DFT results

compound  space group  method  result  expt.
AlBe4C2N  P3m1, #156  r2SCAN+rVV10  density ρ 2.73 g/cm3; E_hull (compound itself excluded from the hull) 70 meV atom⁻¹; E_coh 5.51 eV atom⁻¹  -
Ca3SnS4  I4132  r2SCAN+rVV10  density ρ 3.26 g/cm3; E_hull (compound itself excluded from the hull) 49 meV atom⁻¹; E_coh 4.74 eV atom⁻¹  -
Cu3KO4  P4/mmm, #123  r2SCAN  density ρ 4.23 g/cm3; E_hull (compound itself excluded from the hull) 41 meV atom⁻¹; E_coh 3.91 eV atom⁻¹  -
Li4Ca3Ge2N6  C2/m  r2SCAN  density ρ 3.57 g/cm3; E_hull (compound itself excluded from the hull) -34 meV atom⁻¹; E_coh 4.10 eV atom⁻¹  -
FeN4Ti6  Cmcm, #63  r2SCAN  density ρ 5.56 g/cm3; E_hull (compound itself excluded from the hull) 44 meV atom⁻¹; E_coh 6.21 eV atom⁻¹; N(E_F) 0.44 per eV per atom  -
hexagonal La2O2S  P-3m1  r2SCAN  density ρ 5.72 g/cm3; E_hull (compound itself excluded from the hull) -121 meV atom⁻¹; E_coh 6.75 eV atom⁻¹  density = 5.75 g/cm³ (hexagonal)
NiSb2Y2  I-42d, #122  r2SCAN+rVV10  density ρ 6.50 g/cm3; E_hull (compound itself excluded from the hull) 14 meV atom⁻¹; E_coh 4.97 eV atom⁻¹; N(E_F) 0.16 per eV per atom  -
Bi2O12W3  Pca21, #29  r2SCAN  density ρ 8.35 g/cm3; E_hull (compound itself excluded from the hull) 0 meV atom⁻¹; E_coh 5.75 eV atom⁻¹  -
O7Tm2V2  P-1, #2  r2SCAN+U  density ρ 5.95 g/cm3; E_hull (compound itself excluded from the hull) 69 meV atom⁻¹  -
CoCs2Li2O4  P-1, #2  r2SCAN+U  density ρ 4.49 g/cm3; E_hull (compound itself excluded from the hull) 3 meV atom⁻¹  -
K2NaCuGeSi3  Pmn21  r2SCAN  density ρ 2.49 g/cm3; E_hull (compound itself excluded from the hull) 44 meV atom⁻¹; E_coh 3.18 eV atom⁻¹  -
F7K3Mg2  I4/mmm, #139  r2SCAN+rVV10  density ρ 3.04 g/cm3; E_hull (compound itself excluded from the hull) -1 meV atom⁻¹; E_coh 4.57 eV atom⁻¹  -
Ge2Te5  R-3m  r2SCAN+rVV10  density ρ 6.57 g/cm3; E_hull (compound itself excluded from the hull) 59 meV atom⁻¹; E_coh 2.93 eV atom⁻¹; N(E_F) 0.12 per eV per atom  -
CuNb3O8  P21/m, #11  r2SCAN+U+rVV10  density ρ 4.33 g/cm3; E_hull (compound itself excluded from the hull) 89 meV atom⁻¹  -
BaN2Zr  P4/nmm, #129  r2SCAN  density ρ 5.83 g/cm3; E_hull (compound itself excluded from the hull) -136 meV atom⁻¹; E_coh 5.86 eV atom⁻¹  -
Be2C2V  P-3m1, #164  r2SCAN  density ρ 4.04 g/cm3; E_coh 5.83 eV atom⁻¹; N(E_F) 0.236 per eV per atom  -